First-principles data

a substrate-free HfO2 film with a thickness of 6 cation layers, cut parallel to the (010) plane of the polar Pca21 crystal (P ∥ c, 1 HF(ads) per face, 26 Å² cell) was studied in one-shot HSE06 on r²SCAN+rVV10 orbitals and geometries (remark: not checked against measurements; sensitive to the arrangement of H), where its change in ionisation energy from the bare film (from the bulk band edge, mean of both faces) equals 0.44 eV.
a free-standing (112) slab of tetragonal (P42/nmc) ZrO2 with 8 cation layers (indices for (a, b, c) = (3.6, 3.6, 5.2) Å, 3 HCl(ads) per 37 Å² on each side) was studied in one-shot HSE06 on r²SCAN+rVV10 orbitals and geometries (remark: not checked against measurements; it may have no barrier to the lower form; sensitive to the arrangement of H; only metastable), where its change in ionisation energy from the bare film (from the bulk band edge, mean of both faces) equals 2.53 eV.
an isolated slab with 8 metal-atom layers built from bulk P21/c Hf0.5Zr0.5O2 in the (-101) orientation (Hf and Zr ordered in alternating planes, 1 × (O → NH) per face per 35 Å² surface cell) was studied in one-shot HSE06 on r²SCAN+rVV10 orbitals and geometries (remark: not checked against measurements; sensitive to the arrangement of H), where its change in ionisation energy from the bare film (from the bulk band edge, mean of both faces) equals -0.36 eV.